An O atom (bonded to 2 In and 2 Zn; 3.07 Å from the defect) at interstitial H (charge -1; as H on metal; nearest metals In at 1.7 Å, Ga at 2.7 Å, Zn at 3.0 Å, Zn at 3.3 Å and Ga at 3.5 Å) in InGaZnO4 (amorphous, low density, 5.24 g/cm³) was studied in r2SCAN (remark: not checked against measurements; a learned potential made the glass; usually not the lowest form at this charge; without the cell's charged background, about 0.2 eV higher per unit of positive charge; with the core hole its sign may differ), where its initial-state O 1s binding-energy shift (relative to its element's mean in the defect-free film) equals 0.28 eV and its initial-state O 1s binding-energy shift (relative to the same atom without the defect) equals -0.22 eV.
An O atom (bonded to 3 In and 1 Ga; 3.15 Å from the defect) at interstitial H (charge +1; as a hydroxyl; nearest metals In at 2.6 Å, In at 2.7 Å, In at 2.8 Å, Ga at 2.8 Å and In at 2.9 Å) in In-Ga-Zn oxide (amorphous, 3:1:2 metal atomic ratio) was studied in r2SCAN (remark: not checked against measurements; a learned potential made the glass; without the cell's charged background, about 0.2 eV higher per unit of positive charge; with the core hole its sign may differ), where its initial-state O 1s binding-energy shift (relative to its element's mean in the defect-free film) equals -0.14 eV and its initial-state O 1s binding-energy shift (relative to the same atom without the defect) equals 0.06 eV.
Within r2SCAN, an O atom (bonded to 1 In, 1 Ga and 1 Zn; 3.11 Å from the defect) at interstitial H (charge -1; as H on metal; nearest metals In at 1.7 Å, Ga at 2.5 Å, Ga at 2.6 Å, Zn at 3.2 Å and Ga at 3.3 Å) in amorphous In-Ga-Zn oxide (In:Ga:Zn = 2:2:1) (remark: not checked against measurements; a learned potential made the glass; usually not the lowest form at this charge; includes a lasting rearrangement of the glass; without the cell's charged background, about 0.2 eV higher per unit of positive charge; with the core hole its sign may differ) is found to have an initial-state O 1s binding-energy shift (relative to its element's mean in the defect-free film) of -0.23 eV and an initial-state O 1s binding-energy shift (relative to the same atom without the defect) of -0.16 eV.
Within r2SCAN, an O atom (bonded to 4 Zn; 3.24 Å from the defect) at an O vacancy holding one H (charge +1; as H on metal; the missing O was bonded to 2 In and 1 Zn; nearest metals Zn at 1.8 Å, In at 2.1 Å, Zn at 2.7 Å, In at 2.7 Å and Zn at 2.9 Å) in amorphous ternary oxide containing indium and zinc in a mole ratio of 1 to 3 (remark: not checked against measurements; a learned potential made the glass; includes a lasting rearrangement of the glass; without the cell's charged background, about 0.2 eV higher per unit of positive charge; with the core hole its sign may differ) is found to have an initial-state O 1s binding-energy shift (relative to its element's mean in the defect-free film) of 0.58 eV and an initial-state O 1s binding-energy shift (relative to the same atom without the defect) of 0.16 eV.
Within r2SCAN, an O atom (bonded to 3 In and 1 Zn; 3.20 Å from the defect) at interstitial H (charge +1; as a hydroxyl; nearest metals In at 2.3 Å, Zn at 2.5 Å, In at 2.6 Å, In at 2.6 Å and In at 2.9 Å) in amorphous ternary oxide containing indium and zinc in a mole ratio of 1 to 1 (remark: not checked against measurements; a learned potential made the glass; without the cell's charged background, about 0.2 eV higher per unit of positive charge; with the core hole its sign may differ) is found to have an initial-state O 1s binding-energy shift (relative to its element's mean in the defect-free film) of -0.26 eV and an initial-state O 1s binding-energy shift (relative to the same atom without the defect) of 0.01 eV.
An O atom (bonded to 2 Ga and 1 Zn; 2.67 Å from the defect) at an O vacancy holding one H (charge +1; as H on metal; the missing O was bonded to 1 In, 2 Ga and 1 Zn; nearest metals Ga at 1.8 Å, In at 2.0 Å, Ga at 2.5 Å, Zn at 2.6 Å and Ga at 3.7 Å) in amorphous In-Ga-Zn oxide (In:Ga:Zn = 1:2:1) was studied in r2SCAN (remark: not checked against measurements; a learned potential made the glass; without the cell's charged background, about 0.2 eV higher per unit of positive charge; with the core hole its sign may differ), where its initial-state O 1s binding-energy shift (relative to its element's mean in the defect-free film) equals 0.04 eV and its initial-state O 1s binding-energy shift (relative to the same atom without the defect) equals 0.22 eV.
Within r2SCAN, an O atom (neighbours Ga at 1.88 Å (which has 4 O), Zn at 1.93 Å (4 O), Ga at 1.96 Å (5 O)) in amorphous ternary oxide containing gallium and zinc in a mole ratio of 1 to 1 (defect-free, quenched sample 1) (remark: not checked against measurements; a learned potential made the glass) is found to have an initial-state O 1s binding-energy shift (relative to its element's mean in the defect-free film) of -0.15 eV.
Within r2SCAN, an O atom (bonded to 1 Ga and 2 Zn; 1.73 Å from the defect) at interstitial H (charge +1; as a hydroxyl; nearest metals Zn at 2.4 Å, Zn at 2.5 Å, Ga at 2.6 Å, In at 2.7 Å and In at 2.8 Å) in amorphous In-Ga-Zn oxide (In:Ga:Zn = 4:2:3) (remark: not checked against measurements; a learned potential made the glass; without the cell's charged background, about 0.2 eV higher per unit of positive charge; with the core hole its sign may differ) is found to have an initial-state O 1s binding-energy shift (relative to its element's mean in the defect-free film) of 0.19 eV and an initial-state O 1s binding-energy shift (relative to the same atom without the defect) of 0.35 eV.